## Al2Co5In [#139]
PBEsol+DMFT results
largest lasting magnetic moment of any d shell in the paramagnetic regime: 1.698 Bohr magnetons
largest instantaneous d-electron local moment: 1.909 Bohr magnetons
mass enhancement factor: 4.453

## AlIr3V2 [#123]
PBEsol+DMFT results
largest lasting magnetic moment of any d shell in the paramagnetic regime: 0.333 Bohr magnetons
largest instantaneous d-electron local moment: 1.866 Bohr magnetons
mass enhancement factor: 1.268

## B2Fe [#194]
PBEsol+DMFT results
largest lasting magnetic moment of any d shell in the paramagnetic regime: 0.213 Bohr magnetons
largest instantaneous d-electron local moment: 1.695 Bohr magnetons
mass enhancement factor: 1.334

## SrZnNiSi2N [F222]
PBEsol+DMFT results
largest lasting magnetic moment of any d shell in the paramagnetic regime: 0.053 Bohr magnetons
largest instantaneous d-electron local moment: 0.961 Bohr magnetons
mass enhancement factor: 1.116